Formula, Symmetry, Case, Method, Remark, Result
FeCrSr4O6, C2/m, -, PBEsol, not the ground state; doubtful: the cell and its end members may not have kept one structure, "energy of mixing ΔE_mix (reference states: Sr2FeO3 and Sr2CrO3, both in space group Immm) 21.23 meV/atom"
La8P3NTe4, R-3m, "neutral La self-interstitial, 32-atom cell", optB88-vdW, -, D(E) averaged from about 0.4 eV below to about 0.4 eV above EF 0.434 states/eV per atom
Ag2TeS, Cmc21, "neutral H interstitial, 32-atom cell", r2SCAN, -, D(E) averaged from about 0.4 eV below to about 0.4 eV above EF 0.168 states/eV per atom
AlInZnTe4, I-4, "Pb dopant on an In site, 1 in 8", HSE06, -, theoretical largest energy gap near the Fermi level 0.747 eV; maximum local spin moment 0.140 μ_B
Sc5Co2Te, Fmmm, "neutral Te-on-Co antisite, 32-atom cell, from the pure elements", HSE06, doubtful: it includes the strain energy of another functional's geometry, ΔEf -2.0 eV
HfS2Cl2, C2/m, "atomically thin sheet, 2 layers", r2SCAN+D3(BJ), -, energy of cleavage 0.3 J m⁻²
GaPd14Cr, P4/mmm, -, r2SCAN, -, length of lattice vector a 5.511 Å; lattice parameter c 7.797 Å
LaCu2Zn4, I4/mmm, "(101) surface, 8.0 Å film", r2SCAN, -, surface energy per unit area 1.4 J m⁻²
Hf5Ni, P2/m, -, LDA, -, D(E) averaged from about 0.4 eV below to about 0.4 eV above EF 1.136 states/eV per atom
Ir7Ru, Fm-3m, -, r2SCAN, -, length of lattice vector a 7.672 Å
V5Al4, I4/mmm, -, LDA, -, D(E) averaged from about 0.4 eV below to about 0.4 eV above EF 0.718 states/eV per atom
BiPS, Pnma, -, HSE06, -, theoretical energy gap 0.0 eV
CaIr2Sn2, P4/nmm, "neutral Ir-on-Sn antisite (4-fold site), 30-atom cell", r2SCAN, -, D(E) averaged from about 0.4 eV below to about 0.4 eV above EF 0.486 states/eV per atom
HgCd4S4Se(11-20) surface, R3m, 6.2 Å film, N12, -, CBM depth below vacuum 3.9 eV
PdMn3Nb2, P63/mmc, "Pt dopant on a Pd site, 1 in 6", LDA, -, D(E) averaged from about 0.4 eV below to about 0.4 eV above EF 1.017 states/eV per atom
InSc3Y4N8, Imm2, "Sr dopant on an Y site (site 2 of 4), 1 in 8", B3LYP, "doubtful: the cells may differ in a second way, such as a distortion that only some of them made, so their differences needn't come from the stated change", theoretical largest energy gap near the Fermi level 1.251 eV; theoretical energy separation between the highest filled and lowest empty states 0.000 eV
La6GaSb2, P-62m, -, SevenNet-l3i5 (machine-learned potential), without LO-TO splitting, highest-frequency Γ mode without LO–TO splitting 150 cm^-1
Zr2Ge(10-10) surface, P-62m, 12.8 Å film, PBEsol, -, surface energy per unit area 2.0 J m⁻²
NaLi3Be4Sb4, I4mm, -, PBEsol, -, conduction-band effective mass 0.57 m_0
SrGaP, Pnma, "(110) surface, 7.7 Å film", HISS+SOC, -, theoretical smallest valence-to-conduction band gap at the same k-point 0.383 eV
GaAuZr4N2(11-20) surface, P-6m2, 8.1 Å film, HSE06, doubtful: it includes the strain energy of another functional's geometry, surface energy per unit area 1.8 J m⁻²
SnGeSSe3, P21/m, "atomically thin sheet, 2 layers", LDA, -, E_vac − E_VBM 6.0 eV
Ti2ZrHf2S10, P3m1, -, r2SCAN+rVV10, -, length of lattice vector a 3.561 Å; lattice parameter c 29.04 Å
Cd4MgSe2Te3(010) surface, Cm, 8.9 Å film, MACE-MPA-0+D3(BJ) (machine-learned potential), -, surface energy per unit area 0.4 J m⁻²